DFT results

## potassium tetrachloroaurate(III) (KAuCl₄) [I4/mcm, no. 140], (100) surface plane, thickness t = 10.6 Å
DFT-LDA results
average nearest-neighbor distance ⟨d_NN⟩: 2.415 angstrom
z_max − z_min of the slab's atomic positions: 9.379 angstrom
separation of the closest pair of atoms: 2.281 angstrom

## SnPbO2 [P4/nmm], sheet, 1 layer
rev-vdW-DF2 results
average nearest-neighbor distance ⟨d_NN⟩: 2.277 angstrom
separation of the outermost nuclei along the surface normal: 2.409 angstrom
lattice parameter a: 3.895 angstrom